A molybdenum interstitial defect ($\mathrm{Mo_{i}}$) in 4H-silicon carbide (4H polytype, charge +1, spin 1/2, about C3v symmetry, nucleus: Si with 4 C at 1.78 to 2.06 Å and 1 Mo at 2.19 Å, 2.19 Å from the atom with the most spin, mean of 3 alike) was studied in r2SCAN on HSE06 geometries (remark: the isotropic part lacks core polarization), where its isotropic hyperfine interaction with the ²⁹Si nucleus equals 12.9 MHz and its ²⁹Si anisotropic hyperfine parameter b (with A∥ = a + 2b) equals -1.61 MHz.

A pair made of substitutional tellurium and substitutional gold (TeSi–AuSi) in diamond cubic silicon (Fd-3m) (charge +1, spin 1, about C3v symmetry, nucleus: Si with 4 Si at 2.34 to 2.36 Å, 5.79 Å from the atom with the most spin, mean of 3 alike) was studied in PBEsol on HSE06 geometries (remark: the ground state is unsure; the isotropic part lacks core polarization), where its isotropic hyperfine interaction with the ²⁹Si nucleus equals -5.32 MHz and its ²⁹Si anisotropic hyperfine parameter b (with A∥ = a + 2b) equals -1.51 MHz.

A pair made of a hydrogen interstitial defect and a vacancy on the oxygen sublattice ($\mathrm{H_{i}}$–$\mathrm{V_{O}}$) in zircon (ZrSiO$_4$) (charge -2, spin 1/2, about C1 symmetry, nucleus: Si with 4 O at 1.59 to 1.64 Å, 3.23 Å from the atom with the most spin) was studied in PBEsol on HSE06 geometries (remark: the isotropic part lacks core polarization), where its isotropic hyperfine interaction with the ²⁹Si nucleus equals -10.2 MHz and its ²⁹Si anisotropic hyperfine parameter b (with A∥ = a + 2b) equals -0.88 MHz.

A pair made of carbon at the nitrogen position and boron at the silicon position (CN–BSi) in sinoite (disilicon dinitride oxide) (charge -1, spin 1/2, about C1 symmetry, nucleus: Si with 1 O at 1.63 Å, 2 N at 1.72 to 1.75 Å and 1 C at 1.81 Å, 1.81 Å from the atom with the most spin) was studied in r2SCAN on HSE06 geometries (remark: the isotropic part lacks core polarization), where its isotropic hyperfine interaction with the ²⁹Si nucleus equals 43.0 MHz and its ²⁹Si anisotropic hyperfine parameter b (with A∥ = a + 2b) equals -1.82 MHz.

A pair made of a silicon-on-nitrogen antisite and magnesium at the silicon position (SiN–MgSi) in beta-silicon nitride (charge 0, spin 1/2, on the N site with 3 Si at a mean 1.73 Å, about Cs symmetry, nucleus: Si with 3 N at 1.74 to 1.77 Å and 1 Mg at 2.45 Å, 3.11 Å from the atom with the most spin) was studied in r2SCAN on HSE06 geometries (remark: the isotropic part lacks core polarization), where its isotropic hyperfine interaction with the ²⁹Si nucleus equals -551 MHz and its ²⁹Si anisotropic hyperfine parameter b (with A∥ = a + 2b) equals -34.2 MHz.

A pair made of a lithium interstitial defect and gallium at the silicon position ($\mathrm{Li_{i}}$–$\mathrm{Ga_{Si}}$) in α-quartz silica (P3$_2$21) (charge -1, spin 1/2, about C1 symmetry, nucleus: Si with 4 O at 1.58 to 1.64 Å, 3.39 Å from the atom with the most spin) was studied in DD-PBE0 on HSE06 geometries (remark: this charge is never the stable one; the isotropic part lacks core polarization), where its isotropic hyperfine interaction with the ²⁹Si nucleus equals -12.0 MHz and its ²⁹Si anisotropic hyperfine parameter b (with A∥ = a + 2b) equals -0.55 MHz.

Manganese at the hafnium position (MnHf) in hafnium silicate (I4$_1$/amd) (charge +2, spin 5/2, about Cs symmetry, nucleus: Si with 4 O at 1.60 to 1.66 Å, 2.64 Å from the atom with the most spin) was studied in HSE06 (remark: the isotropic part lacks core polarization), where its isotropic hyperfine interaction with the ²⁹Si nucleus equals -3.82 MHz and its ²⁹Si anisotropic hyperfine parameter b (with A∥ = a + 2b) equals -0.69 MHz.

Within r2SCAN on HSE06 geometries, a pair made of silicon at the gallium position and nitrogen at the phosphorus position (SiGa–NP) in zinc-blende gallium phosphide (F-43m) (charge 0, spin 1/2, about Cs symmetry, nucleus: Si with 1 N at 1.83 Å and 3 P at 2.32 to 2.33 Å, part of the defect and with the most spin) (remark: probably depends on the cell's size; the isotropic part lacks core polarization) is found to have an isotropic hyperfine interaction with the ²⁹Si nucleus of -269 MHz and a ²⁹Si anisotropic hyperfine parameter b (with A∥ = a + 2b) of -2.59 MHz.

Within PBEsol on HSE06 geometries, Zn on Si's site in zinc-blende SiGe (F-43m) (an ordered alloy, charge 0, spin 1, about C3v symmetry, nucleus: Si with 4 Ge at 2.37 to 2.41 Å, 2.37 Å from the atom with the most spin, mean of 3 alike) (remark: probably depends on the cell's size; the isotropic part lacks core polarization) is found to have an isotropic hyperfine interaction with the ²⁹Si nucleus of 1.05 MHz and a ²⁹Si anisotropic hyperfine parameter b (with A∥ = a + 2b) of -0.53 MHz.